Computed values

Q: What does r2SCAN+rVV10 give for a lead adatom on tungsten (100) (remark: this method missed its lab check on metal adatoms; the program warned about an electronic state; the slab's magnetism may be an artefact)?
A: The adatom adsorption energy, E_ads = E(slab+atom) − E(slab) − E(atom) is -4.825 eV.

Q: What does r2SCAN+rVV10 give for an isolated Ni atom on the clean (10-10) surface of wurtzite-phase ZnO (remark: this method missed its lab check on metal adatoms; the adatom is metastable, as it's lower once it enters or rearranges the surface)?
A: The adatom adsorption energy, E_ads = E(slab+atom) − E(slab) − E(atom) is -2.557 eV.

Q: What does PBEsol give for Pt on C(111) diamond fully capped with H (one per top C atom), single-adatom limit (remark: the same calculation in r2SCAN+rVV10 missed its lab check on metal adatoms; it has partly or wholly broken a bond of the surface)?
A: The adatom adsorption energy, E_ads = E(slab+atom) − E(slab) − E(atom) is -2.985 eV.

Task: estimate the PBEsol result for an adsorbed Mn monomer on compressively strained Ru(0001) (3%, biaxial) (remark: the same calculation in r2SCAN+rVV10 missed its lab check on metal adatoms).
Answer: adatom adsorption energy, E_ads = E(slab+atom) − E(slab) − E(atom) -3.862 eV

Task: estimate the rev-vdW-DF2 result for a single Fe adatom on bare CoSi2(111), ending in a Si-Co-Si trilayer (remark: the same calculation in r2SCAN+rVV10 missed its lab check on metal adatoms).
Answer: adatom adsorption energy, E_ads = E(slab+atom) − E(slab) − E(atom) -5.397 eV

Q: What does RPBE give for a single O atom adsorbed on clean ZrN(100) (remark: not checked against measurements; the program warned about an electronic state)?
A: The adatom adsorption energy, E_ads = E(slab+atom) − E(slab) − E(atom) is -6.182 eV.

Task: estimate the RPBE result for a cobalt adatom on niobium (100) (remark: the same calculation in r2SCAN+rVV10 missed its lab check on metal adatoms).
Answer: adatom adsorption energy, E_ads = E(slab+atom) − E(slab) − E(atom) -4.617 eV

Q: What does HSE06+D3(BJ)//r2SCAN+rVV10 give for Si on 1L 1T-SnS2 (one adsorbed atom) (remark: not checked against measurements)?
A: The adatom adsorption energy, E_ads = E(slab+atom) − E(slab) − E(atom) is -2.628 eV.

Q: What does HSE06+D3(BJ)//r2SCAN+rVV10 give for a single Ge adatom on clean α-Al2O3(0001) (remark: not checked against measurements)?
A: The adatom adsorption energy, E_ads = E(slab+atom) − E(slab) − E(atom) is -1.995 eV.

Q: What does PBEsol give for a zirconium adatom on copper (111) (remark: the same calculation in r2SCAN+rVV10 missed its lab check on metal adatoms; functionals disagree on its spin)?
A: The adatom adsorption energy, E_ads = E(slab+atom) − E(slab) − E(atom) is -4.706 eV.

Task: estimate the r2SCAN+rVV10 result for a single Na adatom on bare TiN(100) (remark: this method missed its lab check on metal adatoms; the program warned about an electronic state).
Answer: adatom adsorption energy, E_ads = E(slab+atom) − E(slab) − E(atom) -0.747 eV

Task: estimate the RPBE result for a single Mn adatom on Ti(0001) under 3% of biaxial tension (remark: the same calculation in r2SCAN+rVV10 missed its lab check on metal adatoms; functionals disagree on its spin).
Answer: adatom adsorption energy, E_ads = E(slab+atom) − E(slab) − E(atom) -2.735 eV

Q: What does rev-vdW-DF2 give for a lone Cu adatom on biaxially stretched single-layer WS2 (1.5% tensile strain) (remark: the same calculation in r2SCAN+rVV10 missed its lab check on metal adatoms)?
A: The adatom adsorption energy, E_ads = E(slab+atom) − E(slab) − E(atom) is -1.147 eV.

Q: What does RPBE give for a single Co adatom on Ta(110) with Bi in a quarter of its top layer (remark: the same calculation in r2SCAN+rVV10 missed its lab check on metal adatoms; the adatom is metastable, as it's lower once it enters or rearranges the surface; probably depends on the cell's size; functionals disagree on its spin; the added element's arrangement is assumed)?
A: The adatom adsorption energy, E_ads = E(slab+atom) − E(slab) − E(atom) is -4.002 eV.

Task: estimate the r2SCAN+rVV10 result for a sodium adatom on zinc (0001) (remark: this method missed its lab check on metal adatoms).
Answer: adatom adsorption energy, E_ads = E(slab+atom) − E(slab) − E(atom) -1.205 eV

Task: estimate the rev-vdW-DF2 result for an isolated Ti atom on a single WSe2 layer (remark: the same calculation in r2SCAN+rVV10 missed its lab check on metal adatoms; a closer site of lower spin may have been missed).
Answer: adatom adsorption energy, E_ads = E(slab+atom) − E(slab) − E(atom) -1.773 eV